Computed values

With MACE-MPA-0 (machine-learned potential), we obtain for MoCo₂ (P6₃/mmc) a bulk modulus of 211 GPa.
With HSE06+D3(BJ), we obtain for N substituting for S (site 1 of 6) in TaW2S6 (Cm) (1 in 30) an energy of substitution of 2.2 eV.
With HSE06 hybrid DFT, we obtain for BaCuBiAs(100) surface (P4/nmm) (8.7 Å thick layer) (remark: doubtful: it includes the strain energy of another functional's geometry) a γ_surf of 0.4 J m⁻².
With r²SCAN+rVV10, we obtain for the (11-20) surface of Rh3Co4 (R-3m) (3.9 Å film) an electronic density of states near the Fermi level (within about 0.2 eV) of 0.971 states/eV per atom, a spin polarization near the Fermi level of -53.91 % and a maximum local spin moment of 2.244 μ_B.
With DFT-LDA, we obtain for Sr₂CaAu₂ (P4/mbm) an electronic density of states near the Fermi level (within about 0.4 eV) of 0.576 states/eV per atom.
Calculations on CsClF₂(010) surface (C2/m) (12.1 Å thick layer) with r2SCAN meta-GGA yield a conduction band minimum below the vacuum level of 2.6 eV.
Calculations on YRu₂CP (C2/c) with GGA-PBEsol yield an electronic density of states near the Fermi level (within about 0.4 eV) of 0.358 states/eV per atom.
With r2SCAN meta-GGA, we obtain for Co replacing Bi (site 2 of 2) in rhombohedral BaBiO₃ (1-in-6 replacement) (remark: doubtful: the moment doesn't fit the electron count, so bands are partly filled on this k-mesh) a calculated energy gap between occupied and unoccupied states of 0.000 eV.
Calculations on YRh₂Zn₂(100) surface (P4/mbm) (7.2 Å thick layer) with GGA-PBEsol yield an electronic density of states near the Fermi level (within about 0.2 eV) of 0.512 states/eV per atom.
Calculations on Cr replacing vanadium in V₂CS (P6₃/mmc) (1-in-16 replacement) with mBEEF (remark: doubtful) yield an electronic density of states near the Fermi level (within about 0.4 eV) of 0.607 states/eV per atom, a spin polarization near the Fermi level of 3.98 %, a total spin magnetic moment of the cell of 2.864 μ_B and a maximum local spin moment of 2.314 μ_B.
With r2SCAN meta-GGA, we obtain for SnNi2S3 (P-3m1) (remark: doubtful) an atomic volume of 17 Å3/atom.
With HLE17, we obtain for BiAlTe₃(110) surface (P2₁/m) (11.1 Å thick layer) a conduction band minimum below the vacuum level of 5.1 eV.
With DFT-LDA, we obtain for the (010) surface of MnIr5 (Cmmm) (22.7 Å film) (remark: doubtful: it includes the strain energy of another functional's geometry) a γ_surf of 3.8 J m⁻².
With DFT-LDA, we obtain for Ti₂MoGe₆(001) surface (C222) (13.4 Å thick layer) a γ_surf of 1.9 J m⁻².
With GGA-PBEsol, we obtain for CePt2 (Fd-3m) a lattice parameter along the a axis of 7.654 Å. When it is measured, a = 7.725 Å (C15).
With r²SCAN+rVV10, we obtain for TaNbI₆Br₂ (C2) a heat of formation of -1.0 eV/atom.
With r2SCAN meta-GGA, we obtain for CoPtNi₃Al₅ (P4mm) a lattice parameter along the a axis of 2.860 Å and a c of 14.89 Å.
With r2SCAN meta-GGA, we obtain for ordered V₂Al₀.₂₅Ga₀.₇₅ (Immm) an electronic density of states near the Fermi level (within about 0.4 eV) of 0.862 states/eV per atom and a mixing energy relative to V₂Ga and V₂Al in the I4/mmm structure of 0.888 meV per atom.
Calculations on a sheet of HfSeTe (P-3m1) (5 layers) with r²SCAN+rVV10 yield an ionisation energy of 4.9 eV.
With HISS, we obtain for Sn replacing In in MgAuIn (F4̄3m) (1-in-16 replacement) (remark: doubtful) an electronic density of states near the Fermi level (within about 0.4 eV) of 0.382 states/eV per atom.
Calculations on K₂FeGeTe₄ (I4̄2m) with r²SCAN+rVV10 yield a maximum local spin moment of 3.502 μ_B.
With r²SCAN+SOC, we obtain for K₂PdS₂(010) surface (Cmc2₁) (5.7 Å thick layer) a conduction band minimum below the vacuum level of 1.6 eV.
With HLE16, we obtain for ordered AlAs₀.₅Sb₀.₅(010) surface (Pmc2₁) (7.2 Å thick layer) an ionisation energy of 6.0 eV.
With HSE12s, we obtain for Al replacing Zn (site 1 of 3) in RhPd₄Zn₅ (P4/mmm) (1-in-20 replacement) an electronic density of states near the Fermi level (within about 0.4 eV) of 0.213 states/eV per atom.